wurtzite zinc oxide (P6₃mc), electron transport; PBEsol on HSE06 bands; phonon cutoff energy: 71 meV
MgCa₃O₄ (Pmmm), Mg 2p core level, reference: magnesium, in space group 194; r2SCAN; BE relative to the VBM: 48.82 eV; core-electron binding energy shift (ΔCEBE): -0.68 eV; initial-state contribution to the core-level shift: -2.88 eV; final-state contribution to the core-level shift: 2.20 eV
pyrite-type palladium pernitride, 300 K; r2SCAN; lattice heat conductivity: 15 W/m-K; isotopically pure lattice thermal conductivity: 16 W/m-K; lattice thermal conductivity at a grain size of 100 nm: 10 W/m-K; lattice thermal diffusivity α_L: 5.1 mm²/s; ρc_v: 2.91 MJ/(m³ K); heat-capacity-weighted mean anharmonic linewidth relative to frequency (%): 1.6
Ca2TiO4 (Fddd), electrons; HSE06 + SOC; Seebeck coefficient at 600 K and a carrier concentration of 1e+18 cm⁻³: -520 uV/K; Seebeck coefficient at 600 K and a carrier concentration of 1e+19 cm⁻³: -324 uV/K; Seebeck coefficient at 600 K and a carrier concentration of 1e+20 cm⁻³: -144 uV/K; Seebeck coefficient at 600 K and a carrier concentration of 1e+21 cm⁻³: -40 uV/K
Na2PdP2O7 (C2/c), holes; HSE06 + SOC (remark: The holes are so heavy that they may hop rather than move in bands, which the calculation assumes); Seebeck coefficient at 900 K and a carrier concentration of 1e+18 cm⁻³: 813 uV/K; Seebeck coefficient at 900 K and a carrier concentration of 1e+19 cm⁻³: 615 uV/K; Seebeck coefficient at 900 K and a carrier concentration of 1e+20 cm⁻³: 416 uV/K; Seebeck coefficient at 900 K and a carrier concentration of 1e+21 cm⁻³: 215 uV/K
Sc₂Cu₂Ba₃O₅S₂ (I4/mmm); r2SCAN; electron Fröhlich parameter α_e: 1.86; electron polaron binding energy: 84 meV; electron polaron effective mass: 0.68 m₀; mean polar LO phonon energy: 45 meV
Ba₂NF (R3̄m), electron transport; HSE06 + SOC; Seebeck coefficient at 900 K and a carrier concentration of 1e+18 cm⁻³: -667 uV/K; Seebeck coefficient at 900 K and a carrier concentration of 1e+19 cm⁻³: -469 uV/K; Seebeck coefficient at 900 K and a carrier concentration of 1e+20 cm⁻³: -275 uV/K; Seebeck coefficient at 900 K and a carrier concentration of 1e+21 cm⁻³: -108 uV/K
RhNa₃H₆ (Pnma); r2SCAN; average on-site IFC (Na): 40 N/m; average on-site IFC (Rh): 462 N/m; average on-site IFC (H): 83 N/m
Er₂SiO₄S (Cmce); r2SCAN; √⟨u²⟩ per Cartesian component for Er at 298 K: 0.067 Å; √⟨u²⟩ per Cartesian component for Si at 298 K: 0.059 Å; √⟨u²⟩ per Cartesian component for O at 298 K: 0.080 Å; √⟨u²⟩ per Cartesian component for S at 298 K: 0.077 Å
Ca2MoO5 (C2); r2SCAN; max. polar LO freq.: 869 cm-1
AlBa₂LiS₄ (P2₁/m); r2SCAN+rVV10; average on-site IFC (Li): 46 N/m; average on-site IFC (Ba): 73 N/m; average on-site IFC (Al): 210 N/m; average on-site IFC (S): 108 N/m
ScI3 (R-3), at 300 K; r2SCAN+rVV10; lattice thermal conductivity κ_L in the a direction: 1.6 W/m-K; lattice thermal conductivity along [010]: 1.6 W/m-K; lattice thermal conductivity κ_l in the c direction: 0.52 W/m-K